Computed values

## scandium disilicide (ScSi$_2$) [Cmcm]
GAM results
remark: doubtful: it relaxed to a cell whose proportions differ from the given one's by over 8%
mean density of states in a window of roughly ±0.2 eV centred on E$_F$: 0.336 states/eV per atom

## 1T-CrTe2 [P-3m1], on the lattice of NbTe2
r2SCAN+rVV10 results
mean density of states in a window of roughly ±0.2 eV centred on E$_F$: 0.448 states/eV per atom
average electron speed at the Fermi level: 5.162 10⁵ m/s
spin polarization near E$_F$: 41.14 %
largest single-site spin moment (m$_{max}$): 3.071 Bohr magnetons

## CrFeP$_2$Sr [I-4m2]
TPSS results
mean density of states in a window of roughly ±0.2 eV centred on E$_F$: 0.535 states/eV per atom
spin polarization near E$_F$: -18.57 %
largest single-site spin moment (m$_{max}$): 1.838 Bohr magnetons

## BiLi [P6$_3$/mmc]
LDA results
remark: doubtful
mean density of states in a window of roughly ±0.2 eV centred on E$_F$: 0.367 states/eV per atom

## nickel dioxide (NiO$_2$) [I4$_1$/amd]
rVV10 results
mean density of states in a window of roughly ±0.2 eV centred on E$_F$: 0.669 states/eV per atom
structural energy difference relative to the P-3m1 form: 182.0 meV/atom

## Ga3Al2PSb4 [R3m], -3.6% uniaxial strain along [11-20], other dimensions held
PBEsol results
mean density of states in a window of roughly ±0.2 eV centred on E$_F$: 0.026 states/eV per atom
energy difference ΔE with respect to the unstrained lattice: 11.80 meV/atom
uniaxial stress (tension positive): -3.929 GPa

## P$_3$Rh$_4$Sr [P4/mmm], shear strain of +1.2% between the [110] and [001] directions
optB88-vdW results
mean density of states in a window of roughly ±0.2 eV centred on E$_F$: 0.355 states/eV per atom

## Pt5CuAl4 [P4/mmm]
r²SCAN results
mean density of states in a window of roughly ±0.2 eV centred on E$_F$: 0.259 states/eV per atom

## MgRu$_4$Ti$_3$ [R-3m]
LDA results
mean density of states in a window of roughly ±0.2 eV centred on E$_F$: 0.680 states/eV per atom

## Sc4PtCo2Ga [R-3m]
vdW-DF-cx results
mean density of states in a window of roughly ±0.2 eV centred on E$_F$: 0.564 states/eV per atom
spin polarization near E$_F$: 3.95 %
largest single-site spin moment (m$_{max}$): 0.748 Bohr magnetons

## Ru$_8$V [I4/mmm]
r2SCAN-L results
mean density of states in a window of roughly ±0.2 eV centred on E$_F$: 1.202 states/eV per atom

## Ni$_4$Rh [I4/mmm], -1% (001) biaxial strain
rVV10 results
mean density of states in a window of roughly ±0.2 eV centred on E$_F$: 1.557 states/eV per atom
spin polarization near E$_F$: -61.55 %
largest single-site spin moment (m$_{max}$): 0.738 Bohr magnetons
element-resolved orbital moment for the most magnetic element: 0.058 Bohr magnetons
energy difference ΔE with respect to the unstrained lattice: 1.731 meV/atom
average in-plane stress (σ$_{xx}$ + σ$_{yy}$)/2 (tensile > 0): -2.569 GPa